Compound; System; Method; Remark; Result
Si(001)-2×1 with all other surface sites capped by H; "band of the bend of CH bonded to C and Si (the highest in wavenumber of 3 such; one mode per cell) at the reacting site after the step C2H2(g) → C2H2* (at the two atoms of one dimer (bare Si and bare Si)), slab model with a cell area of 2.4 nm²"; GGA-PBEsol; the product may have lower forms; harmonic frequency 1194 cm^-1
β-Si3N4(0001) with 6.0 NH2 and 6.0 NH per nm²; "band of the twist of CH2 bonded to C and Si (mixed with the rock of CH3 bonded to C; the higher in wavenumber of 2 such; one mode per cell) at the reacting site after the step N-H* + Si(nPr)Cl3 → N-Si(nPr)Cl2* + HCl, 1.5 nm² cell"; GGA-PBEsol; "such values missed their lab check in r2SCAN+rVV10; the product may have lower forms"; harmonic frequency 1178 cm^-1
GaN; N_i center, charge -1, Cs symmetry, local vibrational mode: the 4th highest of 5, in a phonon gap; r²SCAN; its lab check passed, but had no case like this; "harmonic vibrational frequency 482 cm^-1; harmonic wavenumber after ¹⁴N → ¹⁵N isotopic substitution at the defect N atom 477 cm^-1"
Ge(110) surface with all other sites capped by H; band of the antisymmetric Si-Cl stretch of Cl bonded to Si (one mode per cell) at the reacting site after the step SiH2Cl2(g) → SiHCl2* + H* (at two bonded surface atoms (bare Ge and bare Ge)), slab model with a cell area of 1.4 nm²; r2SCAN+rVV10; the product may have lower forms; "harmonic frequency 557 cm^-1; ω_harm (D in place of H) 540 cm^-1"
amorphous SiO2 with 4.1 OH/nm²; "band of the rock of CH3 bonded to C (mixed with the C-C stretch of CH2 bonded to C and Si; wag of CH2 bonded to C and Si; the higher in wavenumber of 2 such; one mode per cell) at the reacting site after the step O-H* + Si(nPr)Cl3 → O-Si(nPr)Cl2* + HCl, slab model with a cell area of 1.5 nm²"; r2SCAN+rVV10; "such values missed their lab check in r2SCAN+rVV10; one small patch, and a learned potential made the glass; the product may have lower forms"; harmonic frequency 1077 cm^-1
ZnO; (Cu_Zn + H_i) complex, charge +1, Cs symmetry, local vibrational mode: the 2nd highest of 4, a bend or wag of H across its bond to O; HSE06 at r2SCAN's lattice; -; harmonic vibrational frequency 699 cm^-1
sapphire (Al2O3); (N_O + Si_Al) complex, charge 0, C1 symmetry, local vibrational mode: the only one, mainly a stretch of Si-N; PBEsol at r2SCAN's lattice; its lab check passed, but had no case like this; harmonic vibrational frequency 953 cm^-1
baddeleyite-type HfO2; (V_O + H_i) complex, charge -2, at a 4-fold site of O, C1 symmetry, local vibrational mode: the 2nd highest of 3; r²SCAN; -; "harmonic vibrational frequency 1216 cm^-1; harmonic wavenumber with deuterium substituted for the hydrogen atom of the defect 883 cm^-1; harmonic vibrational frequency with ¹⁸O substituted for ¹⁶O at an O site 2.23 Å from the defect H atom 1214 cm^-1"
gaseous GaClI⁺; singlet, cation of: chloroiodogallium; ωB97X-D3(BJ); -; "ω_harm (mode 1 of 4, numbered by increasing wavenumber) 94 cm^-1; ω_harm (mode 2 of 4, numbered by increasing wavenumber) 94 cm^-1; ω_harm (mode 3 of 4, numbered by increasing wavenumber) 271 cm^-1; ω_harm (mode 4 of 4, numbered by increasing wavenumber) 556 cm^-1"
gaseous Si(O)H⁻; singlet, anion of: hydridooxosilicon; ωB97X-D3(BJ); -; "ω_harm (mode 1 of 3, numbered by increasing wavenumber) 815 cm^-1; ω_harm (mode 2 of 3, numbered by increasing wavenumber) 1094 cm^-1; ω_harm (mode 3 of 3, numbered by increasing wavenumber) 1548 cm^-1"